## NaGdTiO4 (sodium gadolinium titanium oxide) (space group Pbcm, No. 57)
r2SCAN+U, with HSE06's ε∞ results
top of the phonon spectrum at Γ with the LO–TO correction applied: 918 cm⁻¹
greatest of the three principal refractive indices: 2.00